formula, symmetry, system, functional, theoretical band-gap energy [eV], experimental value
distorted-rutile NbO₂, I4₁/a, (001) in-plane biaxial strain of +1%, DSH, 1.48, unstrained NbO2 (I41/a): band gap = 0.88 eV
CoPtCuAl₆, P4mm, -, TASK, 0.00, -